DFT results

rock-salt calcia (Fm-3m) by derived from HSE06, and from the study of doping limits (r2SCAN, against HSE06's band edges) → energy span from the hole-doping limit to the electron-doping limit 5.68 eV